## decomposition of adsorbed CF3C(O)CCO to adsorbed CC(CF3)O and adsorbed CO on the Rh(100) surface
optB88-vdW//rev-vdW-DF2 results
remark: the same calculation in rev-vdW-DF2 missed its lab check
activation barrier relative to the adsorbed reactant: 0.53 eV

## reaction Ru(cymene)(tmm)* → Ru(cyclo[C(C(CH3)2)CHCHC(CH3)CHCH])(tmm)* + H* on Ru(0001) precovered with 7.5 NH per nm², 1.59 nm² cell, cymene: p-cymene, tmm: trimethylenemethane
rev-vdW-DF2 results
remark: this method missed its lab check on clean surfaces' barriers; the layer has a lower arrangement that the search missed
activation barrier relative to the adsorbed reactant: 1.00 eV

## cleavage of SiH3CH3* into SiH2CH3* and H* on the (111) face of Ni/Si-terminated NiSi predosed with 1.3 iPr-amd per square nanometre, 1.54 nm² cell, iPr-amd: N,N'-diisopropylacetamidinate
RPBE//rev-vdW-DF2 results
remark: an adsorbed state may be short-lived; only an estimate, as no saddle converged; the reactant is unbound in this method, so this means little
activation barrier relative to the adsorbed reactant: 0.80 eV

## reaction Mo(PhEt)2* → Mo(cyclo[C(CHCH3)CHCHCHCHCH])(PhEt)* + H* on Mo(321) precovered with 9.0 NH per nm², 1.67 nm² cell, PhEt: ethylbenzene
rev-vdW-DF2 results
remark: this method missed its lab check on clean surfaces' barriers; the layer rearranges into a higher form than its reference, and a lower one may exist; the search may have missed a lower arrangement of the layer
activation barrier relative to the adsorbed reactant: 1.39 eV
transition-state energy relative to the gas-phase reactant: 0.70 eV